Computed values

GaAsS4 (#82) (P = 1.5 GPa) was studied in r²SCAN0, where its calculated direct gap Eg,dir equals 4.163 eV. Within HSE06, SrSc2SnO6 (#146) (P = 4 GPa) is found to have a calculated direct gap Eg,dir of 5.165 eV. Within evGW@r²SCAN, NaPtO6I (#149) is found to have a calculated direct gap Eg,dir of 5.119 eV. Al2Te3 (Cc) (at 0.5 GPa) was studied in HSE06, where its calculated direct gap Eg,dir equals 2.283 eV. In the lab, Al2Te3 (hexagonal, P63mc) at ambient pressure shows a band gap of 2.3 eV. MgIn2SnAs4 (#121) (P = 1 GPa) was studied in PBEsol+D3(BJ), where its calculated direct gap Eg,dir equals 0.371 eV. Within HSE06, BaSn2O3 (#15) is found to have a calculated direct gap Eg,dir of 2.280 eV. Within WC, InAl3P4 (Amm2) is found to have a calculated direct gap Eg,dir of 1.383 eV. MgHgSn2P4 (#82) (+1.6% strain applied along the [001] axis) was studied in DD-RSH-CAM, where its calculated direct gap Eg,dir equals 1.232 eV. Mg2AlGa3O8 (R-3m) was studied in HSE06, where its calculated direct gap Eg,dir equals 5.381 eV. AgP2 (#14) (under biaxial strain of +2% in the (100) plane) was studied in rev-vdW-DF2, where its calculated direct gap Eg,dir equals 0.711 eV. LiHfPtAl (#216) was studied in evGW@r²SCAN, where its calculated direct gap Eg,dir equals 2.591 eV. Within r²SCAN, SrCaMgS3 (#15) (at the lattice parameters of SrCaMgSe3) is found to have a calculated direct gap Eg,dir of 3.177 eV.